Compound; Symmetry; System; Functional; Remark; Result; measured
antifluorite Na2Se; Fm-3m; -; DFT (PBEsol); -; "unit cell dimension a 6.762 Å; ρ_calc 2.684 g/cm^3; average nearest-neighbor distance 2.928 Å; mean interatomic distance between selenium and its 8 nearest neighbouring atoms 2.928 Å"; a = 6.809 Å (antifluorite), density 2.62 g/cm³ (298 K)
Ga2CO; P3m1; -; PW91; -; mean density of states in a window of roughly ±0.2 eV centred on EF 0.121 states/eV per atom; -
SnGe2SiO8; Cmm2; Ga substituting for Ge (site 2 of 2), 12.5% Ga; DFT (PBEsol); -; "unit cell dimension a 6.262 Å; lattice parameter b 6.351 Å; c lattice constant 5.867 Å; average nearest-neighbor distance at the 6-coordinate dopant site 1.974 Å; ΔV/V (per-atom volumes) 0.543 %"; -
Ba4Cl5F3; Pm; -; PBE+D3(BJ); doubtful: the cell and its end members may not have kept one structure; excess enthalpy over a mechanical mixture of Pnma BaF2 and Pnma BaCl2 26.18 meV/atom; -
gallium aluminum indium phosphide Ga2AlInP4; Pm; -; hybrid DFT (HSE06); -; calculated band gap 2.03 eV; -
Ta3CN2; Cm; (010) face, 4.4 Å thin film; DFT (PBEsol); -; mean density of states in a window of roughly ±0.2 eV centred on EF 0.826 states/eV per atom; -
Zr4N4Cl3Br; -; Va_Cl^0 center (site 1 of 2) in a sheet, 36-atom supercell, referenced to the pure elements; r2SCAN+D3(BJ); doubtful: it includes the strain energy of another functional's geometry; ΔEf 4.57 eV; -
gallium vanadium germanide GaVGe2; P3m1; (11-20) face, 8.2 Å thin film; DFT (PBE); -; mean density of states in a window of roughly ±0.2 eV centred on EF 0.445 states/eV per atom; -
PdNi intermetallic; P-6m2; -; RPBE; -; "mean density of states in a window of roughly ±0.2 eV centred on EF 2.030 states/eV per atom; mean Fermi speed 1.935 10⁵ m/s; near-EF spin polarization -84.05 %; maximum local spin moment 0.861 Bohr magnetons"; -
ordered Hf0.5Zr0.5; R-3m; -; PW91; -; "mean density of states in a window of roughly ±0.2 eV centred on EF 1.438 states/eV per atom; mean Fermi speed 4.742 10⁵ m/s"; -
Al2PAs; R3m; (11-20) surface, 5.9 Å film; DFT (PBE); -; E_vac − E_VBM 5.54 eV; -
Hf2CH; R-3m; -; DFT (PBE); doubtful: it includes the strain energy of another functional's geometry; E_f -0.70 eV per atom; -
TiMo3Te8; Pm; Bi substituting for Te (site 3 of 8), 6.25% Bi; r2SCAN+D3(BJ); -; "unit cell dimension a 6.454 Å; lattice parameter b 3.473 Å; c lattice constant 13.59 Å; average nearest-neighbor distance at the 3-coordinate dopant site 2.904 Å; ΔV/V (per-atom volumes) 0.314 %"; -
ordered Si0.5Ge0.5O2; P21; -; HSE06@PBE; -; calculated band gap 6.49 eV; -
HgCdBr2I2; P-4m2; -; PBE+D3(BJ); -; "unit cell dimension a 4.316 Å; c lattice constant 11.80 Å"; -
ordered Sc0.875In0.125N; Cmmm; -; DFT (PBE); -; "calculated width of the largest electronic gap close to EF 0.281 eV; calculated ε(lowest unoccupied) − ε(highest occupied) 0.281 eV"; -